First-principles data

| compound | symmetry | method | result |
|---|---|---|---|
| CaSn7 | No. 225 | r²SCAN | ε_2^inter(0.5 eV) 364; ε_2^inter(0.75 eV) 202; ε_2^inter(1 eV) 86; ε_2^inter(1.25 eV) 48; ε_2^inter(1.5 eV) 32; ε_2^inter(2 eV) 21 |
| Sc2AuIn | No. 225 | r²SCAN | ε_2^inter(3 eV) 11; ε_2^inter(5 eV) 12 |
| MgPtAl3 | P21/m | r²SCAN | ε_2^inter(0.5 eV) 51; ε_2^inter(0.75 eV) 53; ε_2^inter(1 eV) 46; ε_2^inter(1.25 eV) 37; ε_2^inter(1.5 eV) 31; ε_2^inter(2 eV) 21 |
| HfCrFe | No. 74 | r²SCAN | ε_2^inter(0.5 eV) 37; ε_2^inter(0.75 eV) 37; ε_2^inter(1 eV) 35; ε_2^inter(1.25 eV) 33; ε_2^inter(1.5 eV) 34; ε_2^inter(2 eV) 30 |
| CuZnSeS | No. 160 | r²SCAN | ε_2^inter(0.5 eV) 36; ε_2^inter(0.75 eV) 17; ε_2^inter(1 eV) 4.8; ε_2^inter(1.25 eV) 2.0; ε_2^inter(1.5 eV) 1.0; ε_2^inter(2 eV) 0.66 |
| Nb2VFe3 | P63/mmc | r²SCAN | ε_2^inter(0.5 eV) 105; ε_2^inter(0.75 eV) 77; ε_2^inter(1 eV) 69; ε_2^inter(1.25 eV) 51; ε_2^inter(1.5 eV) 43; ε_2^inter(2 eV) 31 |
| Pt5Zn | No. 65 | r²SCAN | ε_2^inter(3 eV) 12; ε_2^inter(5 eV) 4.7 |
| SrRhSn4 | No. 63 | r²SCAN | ε_2^inter(3 eV) 13; ε_2^inter(5 eV) 6.2 |
| CuAl | No. 51 | r²SCAN | ε_2^inter(0.5 eV) 56; ε_2^inter(0.75 eV) 65; ε_2^inter(1 eV) 41; ε_2^inter(1.25 eV) 35; ε_2^inter(1.5 eV) 38; ε_2^inter(2 eV) 45 |
| RbPdTe | No. 12 | r²SCAN+rVV10 | ε_2^inter(3 eV) 3.3; ε_2^inter(5 eV) 6.2 |
| NbP | No. 109 | r²SCAN | ε_2^inter(3 eV) 16; ε_2^inter(5 eV) 16 |
| Mg2Ag3Zn2 | C2/m | r²SCAN | ε_2^inter(3 eV) 10; ε_2^inter(5 eV) 2.3 |